Computed values

* (H3O)SbBr6·2H2O (P2_1/c), 121Sb Mössbauer spectrum: r2SCAN+rVV10 Sb Mössbauer shift δ (w.r.t. InSb) 2.65 mm/s, Sb quadrupole coupling constant -0.53 mm/s, EFG V_zz (Sb) 1.20 ×10²¹ V/m², quadrupole asymmetry parameter for antimony 0.91
* Co2NiCu (R-3m): DFT-r2SCAN m(Co) 1.96 μB, m(Ni) 0.74 μB
* FeSbTe (P2_1/c): DFT-r2SCAN NN Fe–Sb separation 2.49 Å, NN Fe–Te separation 2.60 Å
* TlH8Te2 (C2/m): r2SCAN+rVV10 DOS(E_F) (with SOC) 0.18 per eV per atom
* C6H16CaN14O10 (P-1): r2SCAN+rVV10 shifted to the HSE06 gap refractive index at 589 nm at 26° to the c axis 1.44, index of refraction at 589 nm along a principal axis tilted 39° from b 1.82, index of refraction at 589 nm along a principal axis tilted 51° from b 3.18
* C5H4N4O (C2/c): r2SCAN+SOC spin splitting ΔE_VB 0.00 meV, coefficient α of the SOC-induced valence-band spin splitting 0.00 eV Å, CB spin splitting 0.00 meV, conduction band spin splitting parameter α_c 0.00 eV Å
* Y2ScZrO (P4/mmm): DFT-r2SCAN imaginary part of the dielectric constant due to interband transitions at 3 eV 9.8, imaginary part of the dielectric constant due to interband transitions at 5 eV 4.5
* CaIrPtGa2 (P4/nmm): DFT-r2SCAN Ir 5d orbital occupancy per atom 8.3, occupied Ir 5d band center relative to the Fermi level -2.61 eV, Pt 5d orbital occupancy per atom 9.0, occupied Pt 5d band center relative to the Fermi level -3.73 eV, Ga 4s orbital occupancy per atom 1.3, occupied Ga 4s band center relative to the Fermi level -7.07 eV